formula; space group; system; method; remark; result
the reactant complex of the gas-phase oxidative addition Ir(acac)(CO) + H2S → IrH(acac)(SH)(CO); -; "singlet; acac: acetylacetonate"; PBE0-D3(BJ)//ωB97X-D3(BJ); not checked against measurements; enthalpy at 298 K relative to the separated reactants -187.5 kJ/mol
α-AlF3 (11-20) surface; -; ligand transfer F* + B(CH3)3 → CH3* + BF(CH3)2, which hands CH3 to a top Al atom (originally bonded to 5 F), 1.39 nm^2 surface supercell; ωB97M-V//r2SCAN+rVV10; not checked against measurements; "adsorption energy before reaction (negative if bound) -0.69 eV; reaction energy (from the separated reactants to the separated products) 0.17 eV; reaction energy (from the separated reactants to the adsorbed products, before desorption) -0.52 eV; desorption energy of the gaseous product 0.70 eV"
complexation equilibrium [Sr(H2O)9]²⁺ + C3H2O4²⁻ ⇌ [Sr(C3H2O4)(H2O)7] + 2 H2O in water; -; ligand, in any protonation state: malonate; LC-ωPBE-D3(BJ)/SMD//B3LYP-D4 with no outer waters; "the same calculation in ωB97M-V/SMD missed its lab check; the method's mean absolute error on like measurements is 10.4 log units"; log10 of the binding constant at 25 °C 6.6
organosilicate glass (SiCOH) with one methyl group to each Si (modelled as Si22C22O33H66); -; reaction Si-CH3 + H2S → Si-SH + CH4 of one molecule with one Si-CH3 bond, at one 1.84 Å bond picked as typical, with the attacked Si bonded to O at 1.63, O at 1.63, O at 1.63 and C at 1.84 Å, and the leaving C to 3 H and 1 Si at angles of 111°, 111° and 111° to the bond, with the molecule beside it, before it reacts; r2SCAN+rVV10; the glass is a bond-switching model; "Bader charge of the attacked Si 3.15 e; Bader charge of the leaving C -0.75 e; Bader charge of the molecule's S 0.04 e; Bader charge of the transferred H -0.04 e"
CH3CH(CH3)CH3 adspecies on the Al termination of Ni2Al3(10-11); -; -; optB88-vdW//rev-vdW-DF2; the same calculation in rev-vdW-DF2 missed its lab check; "adsorption energy (negative if bound) -0.47 eV; formation energy (against CH4(g) and H2(g)) 1.43 eV"
BeTe; F-43m, #216; (111)[1-10] shear loading, all other σ_ij = 0; GGA-PBEsol; -; "true shear stress (at 21% shear strain) 5.74 GPa; true shear stress (at 24.5% shear strain) 6.25 GPa; true shear stress (at 28% shear strain) 6.62 GPa; true shear stress (at 31.5% shear strain) 6.89 GPa; true shear stress (at 35% shear strain) 7.02 GPa; true shear stress (at 38.5% shear strain) 7.03 GPa"
the aqueous cleavage of the Si-N bond of Si(OH)3-NHSi(NH2)3 (a cluster model of silicon nitride) by acid hydrolysis with H3O⁺; -; 3 further explicit waters, etchant at 1 mol/L, associative path; r2SCAN-D4/SMD//B3LYP-D4; this method missed its lab check; "Gibbs energy of the reactant complex relative to the separated reactants (25 °C) -28.6 kJ/mol; Gibbs energy of the first transition state relative to the separated reactants (Si-O forms, 25 °C) 26.7 kJ/mol; Gibbs energy of the first intermediate relative to the separated reactants (adduct, 25 °C) 8.9 kJ/mol; Gibbs energy of the second transition state relative to the separated reactants (H transfer, 25 °C) 10.4 kJ/mol; Gibbs energy of the second intermediate relative to the separated reactants (adduct, 25 °C) -10.3 kJ/mol; Gibbs energy of the third transition state relative to the separated reactants (Si-N breaks, 25 °C) -4.6 kJ/mol"
zinc-blende ZnSe; -; I-on-Se substitution (I_Se), using elemental reference phases for the atomic chemical potentials; HSE; not checked against measurements; "formation energy with Fermi level in mid gap 0.86 eV; most stable charge with Fermi level in mid gap 1 e; formation energy with Fermi level at valence band top (charge +1) -0.35 eV"